Simulation summary

Ni8Cu3 [C2/m] by PBEsol => V/N 11 Å³ per atom